At the r2SCAN+rVV10 level, monoclinic Cd(O2)Cl2 [C2/m] shows a nearest-neighbour spacing d(O–O) of 1.21 Å and a nearest-neighbour Cd–Cl distance of 2.64 Å.

According to r2SCAN+rVV10, Tl2Sc2SnS6 [C2/m] has a nearest-neighbour Sn–S distance of 2.56 Å, a nearest-neighbour Sc–S distance of 2.59 Å and a nearest-neighbour Tl–S distance of 3.17 Å.

At the r2SCAN+U+rVV10 level, monoclinic FeBrF3 [P21] shows a nearest-neighbour Fe–F distance of 1.77 Å and a nearest-neighbour spacing d(Br–Br) of 2.56 Å.

According to DFT-r2SCAN, CePtSi [I41md] has a nearest-neighbour Pt–Si distance of 2.42 Å and a nearest-neighbour Ce–Pt distance of 3.17 Å.

According to r2SCAN+rVV10, monoclinic Ba2LaPaAs4 [P2/m] has a nearest-neighbour Pa–As distance of 2.85 Å, a nearest-neighbour La–As distance of 3.06 Å and a nearest-neighbour Ba–As distance of 3.26 Å.

According to r2SCAN+rVV10, C7H15ClN2O4 [P1] has a nearest-neighbour H–N distance of 1.02 Å, a nearest-neighbour C–H distance of 1.09 Å, a nearest-neighbour O–Cl distance of 1.44 Å and a nearest-neighbour C–N distance of 1.46 Å.

According to DFT-r2SCAN, Sc6Ge2Se3S [C2/m] has a nearest-neighbour Sc–Ge distance of 2.64 Å, a nearest-neighbour Sc–S distance of 2.66 Å and a nearest-neighbour Sc–Se distance of 2.76 Å.

At the DFT-r2SCAN level, orthorhombic Na2MgSiO4 [Pna21] shows a nearest-neighbour Si–O distance of 1.64 Å, a nearest-neighbour Mg–O distance of 1.93 Å and a nearest-neighbour Na–O distance of 2.25 Å.

According to DFT-r2SCAN, ZrNi4Ir [F-43m] has a nearest-neighbour spacing d(Ni–Ni) of 2.34 Å, a nearest-neighbour Ni–Ir distance of 2.78 Å and a nearest-neighbour Zr–Ni distance of 2.78 Å.

According to DFT-r2SCAN, PuSn3 [Pm-3m] has a nearest-neighbour Pu–Sn distance of 3.30 Å.

At the r2SCAN+U+rVV10 level, monoclinic Tl2NiI6 [C2/m] shows a nearest-neighbour Ni–I distance of 2.66 Å and a nearest-neighbour Tl–I distance of 3.55 Å.

At the DFT-r2SCAN level, orthorhombic TaIrB [Pmma] shows a nearest-neighbour spacing d(B–B) of 1.90 Å, a nearest-neighbour Ir–B distance of 2.27 Å and a nearest-neighbour Ta–B distance of 2.45 Å.

According to r2SCAN+rVV10, triclinic CeS4Cl4 [P-1] has a nearest-neighbour spacing d(S–S) of 1.89 Å and a nearest-neighbour Ce–Cl distance of 2.58 Å.

At the DFT-r2SCAN level, tetragonal Ba5InGa2 [I4/mcm] shows a nearest-neighbour spacing d(Ga–Ga) of 2.48 Å, a nearest-neighbour Ba–Ga distance of 3.57 Å and a nearest-neighbour Ba–In distance of 3.76 Å.

At the DFT-r2SCAN level, monoclinic NiSe2 (nickel diselenide) [C2/m] shows a nearest-neighbour Ni–Se distance of 2.39 Å and a nearest-neighbour spacing d(Se–Se) of 2.45 Å.

According to DFT-r2SCAN, EuHo2S4 [Pnma] has a nearest-neighbour Ho–S distance of 2.66 Å and a nearest-neighbour Eu–S distance of 3.04 Å.

At the DFT-r2SCAN level, tetragonal Sr4RhAu [P4/mmm] shows a nearest-neighbour Sr–Rh distance of 3.17 Å and a nearest-neighbour Sr–Au distance of 3.27 Å.

At the r2SCAN+U level, orthorhombic K2PbCu(NO2)6 (potassium lead hexanitrocuprate(II)) [Fmmm] shows a nearest-neighbour N–O distance of 1.24 Å, a nearest-neighbour Cu–N distance of 2.04 Å, a nearest-neighbour Pb–O distance of 2.75 Å and a nearest-neighbour K–O distance of 3.06 Å.

At the DFT-r2SCAN level, orthorhombic Pd8AgGe2 [Immm] shows a nearest-neighbour Pd–Ge distance of 2.55 Å and a nearest-neighbour Pd–Ag distance of 2.71 Å.

According to r2SCAN+U, trigonal CsMo3O8 [P-3m1] has a nearest-neighbour Mo–O distance of 1.72 Å and a nearest-neighbour Cs–O distance of 3.26 Å.

According to DFT-r2SCAN, tetragonal Y2ScGa [P4/mmm] has a nearest-neighbour Y–Ga distance of 3.09 Å and a nearest-neighbour Y–Sc distance of 3.46 Å.

At the DFT-r2SCAN level, tetragonal CaMg2Sn2 [P4/nmm] shows a nearest-neighbour Mg–Sn distance of 2.70 Å and a nearest-neighbour Ca–Sn distance of 3.57 Å.

At the DFT-r2SCAN level, orthorhombic Ba2Pd2Ga [Fdd2] shows a nearest-neighbour Pd–Ga distance of 2.60 Å and a nearest-neighbour Ba–Pd distance of 3.24 Å.

At the DFT-r2SCAN level, tetragonal Mn4CoRu3 [P4/mmm] shows a nearest-neighbour Mn–Co distance of 2.50 Å and a nearest-neighbour Mn–Ru distance of 2.58 Å.